First-principles data

According to r²SCAN, GaN (wurtzite), Fe content 25% of cation sites (unstressed single-domain crystal, disorder represented by a single Ga₃₆Fe₁₂N₄₈ quasirandom cell) (remark: not checked against measurements; the gap is narrow, which makes responses unsure; an electronic state is unsure) has a 33 component of the piezoelectric stress tensor e of 0.75 C/m², a 31 component of the piezoelectric stress tensor e of -0.38 C/m², a 15 component of the piezoelectric stress tensor e of -0.21 C/m² and an effective piezoelectric stress coefficient e31,f of a clamped film of -0.62 C/m². At the PBE0-D3(BJ) level, gaseous ZnH(SiH3) shows a molecular dipole moment of 0.27 D, a HOMO energy, E_HOMO of -7.34 eV, a calculated ε_LUMO − ε_HOMO of 6.22 eV, a zero point energy of 79.2 kJ mol⁻¹, a S°_298 of 276 J/(mol K) and a calculated harmonic wavenumber of the strongest IR absorption band of 1901 cm^-1. According to optB88-vdW//rev-vdW-DF2, *CH₃C(CH₂)OH → *CH₃C(CH)OH + *H over Ru(10-15) (remark: not checked against measurements) has a reaction energy relative to isolated adsorbed species, without coadsorbate interactions of -0.10 eV. At the scalar-relativistic r2SCAN level, an isolated pair of neutral N and Au atoms (lowest electronic state found, spin-unrestricted) shows a N_α − N_β at R = 1.1 Å of 2, a N_α − N_β at R = 1.2 Å of 2, a N_α − N_β at R = 1.3 Å of 2, a N_α − N_β at R = 1.4 Å of 2, a N_α − N_β at R = 1.5 Å of 2 and a N_α − N_β at R = 1.6 Å of 2. According to r2SCAN + Boltzmann transport, CsCl-type NiAl(110) with one surface Ni vacancy per cell (surface area per cell: 93 Å²) (remark: this method missed its lab check on pure metals) has a non-specularity 1 − p of electron scattering (0 if specular) of 0.385, a ⟨Δρ·d⟩ per surface, average over current directions, thick film of 5.33 μΩ cm nm, an excess resistivity × film thickness per surface, thick-film limit, for current flow along [001] of 5.21 μΩ cm nm, an excess resistivity × film thickness per surface, thick-film limit, for current flow along [1-10] of 5.44 μΩ cm nm, a diffuse surface scattering cross section per defect of 16.8 Å² and a rise in ρd above the clean-surface value, normalised to one defect per nm² of 2.32 μΩ cm nm. According to B2GP-PLYP-D3(BJ)//ωB97X-D3(BJ), the dissociation of an isolated SnCl(NH₂)₃ molecule into Sn(NH₂)₃ and Cl⁻ upon capture of a free electron (remark: not checked against measurements) has a thermochemical reaction threshold ΔE(0 K) of 0.36 eV. According to RPBE-D3//r2SCAN+rVV10, the ClF₃/MgO(100) adsorption system with a bare substrate (coverage 0.71 per nm², reacted: split into F2Cl (on Mg) and F (on Mg), 1 Cl-F bond opened) (remark: not checked against measurements; other products may be lower) has a reaction energy for chemisorption from the gas, with reaction at the surface (negative = exothermic) of -1.62 eV. At the rev-vdW-DF2//r2SCAN+rVV10 level, the reaction O-H* + HfCp(OMe)3 → O-Hf(OMe)3* + CpH (HfCp(OMe)3 = (cyclopentadienyl)trimethoxohafnium) on amorphous MoO3 with 4.1 OH per nm² (a model of molybdenum's native oxide) (1.46 nm² cell) (remark: not checked against measurements; one patch of a glass that a learned potential made) shows a reaction energy from the separated reactants to the adsorbed products of -1.21 eV, a reaction energy from the separated reactants to the separated products of -0.98 eV and an E_des of the gaseous product of 0.22 eV. At the harmonic transition-state theory on r2SCAN+rVV10//rev-vdW-DF2 level, the reaction Rh(cyclo[CCHCHCHCH])(CO)2* → Rh(CO)2* + cyclo[CCHCHCHCH]* on Si-terminated MnP-type RhSi(011) (axes b < a < c) (remark: the same calculation in rev-vdW-DF2 missed its lab check on barriers) shows a log10 k_f(200 °C) in s⁻¹ of 7.2, a log10 k_f(300 °C) in s⁻¹ of 8.3, a log10 k_f(400 °C) in s⁻¹ of 9.0 and a common logarithm of the rate constant of the back reaction in s⁻¹ per site, at 300 °C and unit coverages of 4.7. According to r²SCAN, an O atom (bonded to 2 In and 2 Zn; 3.23 Å from the defect) at an O vacancy holding two H (charge 0; as two H on metals; the missing O was bonded to 3 Zn; nearest metals Zn at 1.6 Å, Zn at 2.1 Å, Zn at 2.3 Å, Zn at 3.1 Å and In at 3.7 Å) in amorphous phase of InGaZnO₄ (270 K/ps quench) (remark: not checked against measurements; a learned potential made the glass; with the core hole its sign may differ) has an initial-state contribution to the O 1s binding energy shift from the average over O atoms in the defect-free film of 0.20 eV and an initial-state ΔBE(O 1s) vs. the same atom without the defect of 0.02 eV. At the scalar-relativistic r2SCAN level, an isolated neutral Mg–Nb atom pair (lowest electronic state found, relative to the separated-atom limit) (remark: not checked against measurements) shows an energy relative to the separated atoms at R = 0.5 Å of 997.3 eV, an energy relative to the separated atoms at R = 0.6 Å of 553.4 eV, an energy relative to the separated atoms at R = 0.7 Å of 328.9 eV, an energy relative to the separated atoms at R = 0.8 Å of 210.9 eV, an energy relative to the separated atoms at R = 0.9 Å of 142.4 eV and an energy relative to the separated atoms at R = 1 Å of 97.25 eV. According to ωB97M-V//r2SCAN+rVV10, the reaction GeH4 → GeH3* + H* on dimerized (100) face of Si₀.₅Ge₀.₅ (2×1 reconstruction, every dimer atom singly Cl-terminated) (cell footprint 1.22 nm²) (remark: r2SCAN+rVV10 missed its lab check on barriers; one random arrangement of the alloy) has an activation barrier from the adsorbed state of 2.03 eV and an apparent barrier (transition state vs. separated reactants) of 1.87 eV.